First-principles data

MeCHO adsorbed on α-cristobalite SiO2(101) with 4.9 single silanols per nm², undissociated, 0.61 molecules/nm²; r2SCAN+rVV10 (remark: at best metastable, as a reacted form is lower in r2SCAN+rVV10); surface deformation energy 0.25 eV; adsorbate distortion energy 0.02 eV; ΔE$_{int}$ of the deformed adsorbate and slab -1.01 eV; E$_{ads}$,nl (nonlocal dispersion part of the adsorption energy) -0.16 eV
β-Si$_{3}$N$_{4}$(0001) with surface densities of 6.0 nm⁻² for NH$_{2}$ and 6.0 nm⁻² for NH, band of the scissor of NH2 bonded to Si (3 modes per cell) at the reacting site after the step N-H* + Hf(MeCp)2Me(OMe) → N-Hf(MeCp)2(OMe)* + CH4, cell area 1.5 nm²; GGA-PBEsol (remark: not checked against measurements; the product may have lower forms; rough, from few k-points); integrated IR absorption intensity per cell, summed over both in-plane polarisations 25 km/mol
hydroxylated α-Al$_{2}$O$_{3}$(0001) with a bridging OH density of 15.3 nm⁻², band of the C-C stretch of CH bonded to two C and Hf (mixed with the bend of CH bonded to two C and Hf; the 2nd highest in wavenumber of 4 such; 2 modes per cell) at the reacting site after the step O-H* + Hf(MeCp)2Me(OMe) → O-Hf(MeCp)2(OMe)* + CH4, cell area 1.4 nm²; rev-vdW-DF2 (remark: not checked against measurements; the product may have lower forms); IR band intensity per simulation cell (electric field along the surface normal) 0.2 km/mol
Ga-substituted wurtzite Zn$_{0.67}$Mg$_{0.33}$O (cation-site fraction 12.5%) with compensating cation vacancies (cation-site fraction 6.25%), fully relaxed Zn$_{23}$Mg$_{16}$Ga$_{6}$O$_{48}$ supercell, one special quasi-random structure; r2SCAN+rVV10 (remark: not checked against measurements); √(C$_{33}$^D/ρ) 6.13 km s⁻¹
Ta(NH$_{3}$)I$_{2}$* dissociation to Ta(NH$_{2}$)I$_{2}$* + H* over ε-TaN(10$\bar{1}$1) with N termination; rev-vdW-DF2 (remark: this method puts whole depositions too far uphill); ΔE$_{rxn}$ (species adsorbed separately) -1.04 eV
zinc oxide, $\mathrm{V_{Zn}}$–$\mathrm{F_{O}}$ pair, charge 0, spin 1/2, about C1 symmetry, nucleus: O with 4 Zn at 1.95 to 1.99 Å, 3.01 Å from the atom with the most spin; HSE06 hybrid DFT; net p-electron spin within the atom's projector augmented-wave sphere 0.030 electrons
YRu2Si2 [I4/mmm]; LAK (remark: not checked against measurements); Fermi surface area (both spin channels included) 23.3 Å⁻²; v$_{F}$ (Fermi-surface average) 6.00 ×10⁵ m/s; density of states at the Fermi level 0.420 states/(eV atom)
gas-phase reaction Si(NEtMe)4 → Si(NHMe)(NEtMe)3 + C2H4; transition-state theory on ωB97M(2)//PBE0-D3(BJ) (remark: not checked against measurements); log10 of the HPL rate constant k∞ in s⁻¹ at 200 °C -19.0; log10 of the HPL rate constant k∞ in s⁻¹ at 300 °C -13.4; log10 of the HPL rate constant k∞ in s⁻¹ at 400 °C -9.4
fcc Rh(111) under a thin melt-quenched TaN layer, layer of 44 atoms per nm², mean of 2 samples, 100 Å² surface cell; r2SCAN meta-GGA (remark: a learned potential made the layer); average interfacial Rh-Ta bond length (added atoms to substrate) 2.88 angstrom
reaction Ru(dmbd)(CO)* → Ru(CO)* + dmbd* on Al-terminated RuAl(100), dmbd: 2,3-dimethylbutadiene; rev-vdW-DF2 (remark: this method puts whole depositions too far uphill); ΔE$_{rxn}$ (species adsorbed separately) 0.87 eV
amorphous SiOCN with 11 at.% H (Si$_{40}$O$_{40}$N$_{18}$C$_{10}$H$_{14}$ model), reaction Si-O + NH3 → Si-NH2 + H-O of one molecule with one Si-O bond, at one 1.68 Å bond picked for a low transition state, with the attacked Si bonded to 2 O, 1 N and 1 C, and the leaving O to 2 Si at an angle of 153° to the bond; PBE0-D3(BJ) on r2SCAN+rVV10 geometries (remark: the same calculation in r2SCAN+rVV10 missed its lab check on reaction energies; the glass is a bond-switching model); overall reaction energy from the free gas molecule and guest-free glass to the product (negative if downhill) -0.44 eV
initially bare rutile-phase TiO$_{2}$(110) with O replaced by Cl (2 Cl per O) at an areal density of 2.6 O nm⁻², 1.15 nm² surface cell; r2SCAN+rVV10 (remark: a rebuilt layer, which a real surface needn't reach; from a provisional projection; sensitive to the slab's thickness); average Ti-O back-bond ICOHP before surface modification (bonds that stay intact, surface Ti that receives 1 added Cl) -4.12 eV; mean ICOHP of the intact Ti–O back bonds after modification, for surface Ti bonded to 1 added Cl -4.14 eV
gas-phase reaction SiMe(OH)3 → SiMe(OH)2 + OH; PBE0-D3(BJ) (remark: not checked against measurements); bond dissociation enthalpy at 298 K 542.9 kJ mol⁻¹; reaction entropy at 298 K and 1 bar 161 J/(mol K)
amorphous InGaZnO4 of low density (5.24 g/cm³), Ga atom (neighbours O at 1.82, 1.84 and 1.86 Å; H at 1.60 Å; nearest metal Ga at 3.09 Å; 1.6 Å from the defect) at an O vacancy holding one H (charge +1; as H on metal; the missing O was bonded to 2 In and 1 Ga; nearest metals Ga at 1.8 Å, In at 2.3 Å, In at 2.4 Å, Ga at 3.3 Å and In at 3.4 Å); r2SCAN meta-GGA (remark: such values missed their lab check; a learned potential made the glass); gallium-71 quadrupolar coupling C_Q 15.2 MHz; EFG asymmetry parameter η 0.89
LiNbO$_{3}$ (space group R3c), 180° domain boundary on (10$\bar{1}$0), 180° X wall, ε$_{xx}$ = ε$_{yy}$ = -1%, z ∥ polar axis; r2SCAN meta-GGA (remark: not checked against measurements); E$_{DW}$ 203.1 mJ/m²; Peierls energy barrier for one-step translation of the whole domain wall 25.4 mJ/m²; polarisation change across the domain wall 170.5 μC/cm²
HfO$_{2}$($\bar{1}$11) (monoclinic, fluorinated surface, 18.3 F/nm²), reaction Hf(NMe2)3* + F* → Hf vacancy + HfF(NMe2)3(g) at a top Hf atom (originally bonded to already come out onto the surface, 6.3 Å from its site, and has 6 F), with surface reconstruction, 1.31 nm² surface cell; rev-vdW-DF2//r2SCAN+rVV10 (remark: not checked against measurements; the surface has many rebuilt forms, and lower ones may exist; the surface is metastable, as it has a lower form); desorption energy of the volatile etch product 2.51 eV
a-HfO$_{2}$ between two TiN(001) contacts (5.2 extra O/nm²), N atom (bonded to 5 Ti at 2.04 to 2.15 Å; 3.5 Å from the defect's centre; in the electrode's outer plane) at Si on Hf's site (3.1 Å into the amorphous HfO2 from the electrode's outer plane) in a stack; LAK ΔSCF on r2SCAN geometries (remark: atoms' shifts narrowly missed their lab check; one small model of the interface; the stack has a lower, rebuilt form); BE(N 1s) from the Fermi level after calibration against a single measured line 396.29 eV; N 1s binding energy shift with respect to the average peak position within the electrode without the defect -0.95 eV
bixbyite In2O3 [Ia-3], interstitial Fe, charge +2, 4 unpaired electrons, no free-carrier scattering, 1e20 defects/cm³; PBEsol (partly with r2SCAN force constants) + T-matrix and Boltzmann transport (remark: the same calculation in r2SCAN missed its lab check on dopants that give free carriers; the defect's scattering is probably a little low; leaves out scattering by the defect's spin or reorientation; may not be converged in the phonon mesh; rough, as an atom is too loosely held to be harmonic); suppression of the phonon thermal conductivity at room temperature 42 %; added lattice thermal resistivity Δ(1/κ$_{L}$) at room temperature 56 m K/kW
aqueous Ge-H bond hydrolysis in Ge(GeH$_{3}$)$_{3}$-H (a Ge model cluster), direct pathway with no adduct intermediate, in pure water, 3 extra water molecules treated explicitly; ωB97M-V/C-PCM//B3LYP-D4 (remark: this method missed its lab check; the change with temperature is unreliable; ωB97M-V's barriers for Ge and SiGe are far above those from measured etch rates); lg(k/s⁻¹) per bond from Eyring theory in pure H2O at 80 °C -19.8; lg(k/s⁻¹) per bond from Eyring theory in pure H2O at 160 °C -15.4
orthorhombic Pca2₁ HfO$_{2}$, (001) orientation, 0% biaxial strain, uniform P reversal, polar ↔ spacer layer exchange; r2SCAN+rVV10 (remark: this method missed its lab check; real films switch at far lower fields); theoretical intrinsic coercivity from the steepest slope of the polarization-reversal path, forward 19.9 MV/cm; homogeneous-switching coercive field from the path's steepest slope, backward 19.5 MV/cm
gas-phase dissociation GaCl(OEt) → GaCl + OEt; ωB97M-V//ωB97X-D3(BJ) (remark: not checked against measurements; a structure keeps a stray imaginary mode); bond dissociation energy D_0 1.33 eV
rutile TiO$_{2}$ codoped with 1 Y_Ti and 1 P_Ti per 8 f.u., stress-free P1 structure, lowest-energy arrangement identified; r2SCAN+rVV10 (remark: not checked against measurements); average bond length at the Y sites 2.227 angstrom; shortest nearest-neighbour bond length at Y sites 2.173 angstrom; ECoN(Y) 5.9; maximum displacement d$_{max}$ of Y from its ideal site 0.37 angstrom; average bond length at the Ti sites 1.918 angstrom; shortest nearest-neighbour bond length at Ti sites 1.765 angstrom
the reaction CH3N(C)CH2CN(CH)CH3* → CH3N(C)CH2C* + CH3NCH* on Ni(111); rev-vdW-DF2 (remark: not checked against measurements); ΔE$_{rxn}$ (species adsorbed separately) -0.71 eV
bare Cu(111), etch step HF(g) → F (on 3 Cu) + H (on 3 Cu) (HF breaking its H-F bond), 0.88 nm² cell; RPBE//r2SCAN+rVV10 (remark: not checked against measurements); adsorption energy before reaction (negative if bound) 0.01 eV; reaction energy ΔE$_{r}$ from the isolated reactants to the product 0.22 eV